formula  space group  functional  result
K2CdZnP2  Pmm2  r2SCAN+rVV10  bulk modulus K 39 GPa
CdBi4  P21/c  r²SCAN  computed E_gap 0.00 eV
La6Ni6P17  I-43m  r²SCAN  formation enthalpy -1.04 eV per atom
YTiRuO6  P2/c  HSE06  computed E_gap 2.66 eV